Compound & Symmetry & System & measured & Theory & Energy of formation [eV per atom] \\
\hline
HfZn₈Si₇Sb₁₆ & I-4 & - & - & HSEsol & -0.01 \\
Pd₄Cu₃ & C2/m & - & - & DFT (r2SCAN) & -0.02 \\
Y₃₆Ir₁₂CO₁₂ & P1 & no spin & - & DFT (r2SCAN) & -1.66 \\
Hg2CdTe2S & Imm2 & - & - & r²SCAN+rVV10 & -0.31 \\
NbMo & Cmmm & - & - & DFT (r2SCAN) & -0.08 \\
LiCdBi & Pnma & no spin & - & r²SCAN+rVV10 & -0.27 \\
Hg₂₇S₂₆Br & F-43m & - & - & HSEsol & -0.27 \\
CuHg₂AlS₄ & I-42m & - & - & DFT (r2SCAN) & -0.57 \\
α-nickel diarsenide & - & - & - & DFT (r2SCAN) & -0.28 \\
Dy3Ni2B2N3 & I4/mmm & - & - & DFT (r2SCAN) & -1.39 \\
Ti₂Sn₃O₁₀ & Cmm2 & - & - & hybrid DFT (HSE06) & -2.26 \\
Zr₃₂ON₄₀ & C2/m & no spin & - & DFT (r2SCAN) & -1.86 \\
Sr3CaHf4O12 & Pm & - & - & r²SCAN+rVV10 & -3.71 \\
HfNb₃C₄ & C2/m & - & - & DFT (r2SCAN) & -0.76 \\
TiPt₂Cu & I4/mmm & - & - & r²SCAN+rVV10 & -0.82 \\
Lu₂Zr₂O₇ & C2/m & - & - & r²SCAN+rVV10 & -3.71 \\
Sc₃As₂S & P-3m1 & - & - & DFT (r2SCAN) & -1.78 \\
Ba₂NiUO₆ & Fm-3m & - & - & DFT (r2SCAN) & -2.95 \\
ZrAgZn & P4/nmm & - & - & DFT (r2SCAN) & -0.12 \\
ZrZnIn & Cmmm & - & - & DFT (r2SCAN) & -0.37 \\
Sm₂Mn₁₂P₇ & P-6 & - & - & DFT (r2SCAN) & -0.75 \\
Zn₃BeO₄ & Pmn2₁ & - & - & hybrid DFT (HSE06) & -1.84 \\
SnTe & Pnma & - & SnTe (Fm-3m): formation enthalpy -59.4 kJ/mol & rev-vdW-DF2 & -0.28 \\
EuNiN & P4₂/mmc & - & - & DFT (r2SCAN) & -0.82 \\